{"formula": "hexagonal TaMoC₂", "sg": "P6̄m2", "xc": "DFT-PBEsol", "Debye temperature ΘD from the average sound velocity [K]": 606.4}